Computed values

MgSnO2 in P4mm by PBEsol+D3(BJ) (remark: doubtful: it includes the strain energy of another functional's geometry) -> enthalpy of formation -1.81 eV atom⁻¹
Hf₂TaNiSi₄ in Pm, monoclinic by MACE-MPA-0 (machine-learned potential) (remark: without LO-TO splitting) -> ω_max(Γ) 406 cm⁻¹